Simulation summary

compound & space group & method & result \\
\hline
BiHgO$_2$Cl & P2$_1$/m & r²SCAN+rVV10 & effective hole mass parallel to b 2.0 mₑ; hole eff. mass (9° from [10$\bar{1}$]) 4.5 mₑ; hole eff. mass (21° from [101]) 7.2 mₑ \\
C4H8GeO8 & P21/c & r²SCAN+rVV10 & m$_h$* (5° from a) 4.6 mₑ; effective hole mass parallel to b 12 mₑ; hole effective mass m$_h$* at 5° from the (001) normal 15 mₑ \\
NaNpGeO$_5$ & C2/c & r²SCAN & effective hole mass parallel to b 8.1 mₑ; hole mass along the a-axis 15 mₑ \\
Li4RuTcO6 & C2 & r²SCAN & effective hole mass parallel to b 22 mₑ; hole effective mass m$_h$* at 12° from the (001) normal 29 mₑ; m$_h$* (12° from a) 43 mₑ \\
double perovskite Sr$_2$LaBiO$_6$ & - & r²SCAN & out-of-plane hole effective mass (⊥ ab) 1.4 mₑ; effective hole mass parallel to b 4.8 mₑ; hole mass along the a-axis 5.3 mₑ \\
TaNbRu$_2$Sb$_2$ & Pm & r²SCAN & out-of-plane hole effective mass (⊥ ab) 0.71 mₑ; effective hole mass parallel to b 0.72 mₑ; hole mass along the a-axis 0.72 mₑ \\
KAl2O2(PO4) & C2/c & r²SCAN & hole effective mass m$_h$* at 20° from the (001) normal 4.9 mₑ; m$_h$* (20° from a) 6.5 mₑ; effective hole mass parallel to b 19 mₑ \\
KSrBO$_3$ & P6$_3$/mmc & r²SCAN & in-plane (ab) hole effective mass 1.5 mₑ; hole eff. mass (c direction) 14 mₑ \\